First-principles data

melt-quenched amorphous InGaZnO$_{4}$ (quench rate 3 K/ps), Zn atom (bonded to 5 O; to 4 O without the defect; 2.59 Å from the defect) at interstitial H (charge -1; as a hydroxyl; nearest metals Ga at 2.4 Å, Zn at 2.6 Å, Ga at 2.6 Å, In at 2.7 Å and In at 2.9 Å) by HSE06 on r2SCAN geometries (remark: such values missed their lab check; a learned potential made the glass; metals trap two of the electrons, and in HSE06 such forms are almost never as stable as charge +1; includes a lasting rearrangement of the glass) -> ⁶⁷Zn quadrupolar coupling constant C_Q 25.5 MHz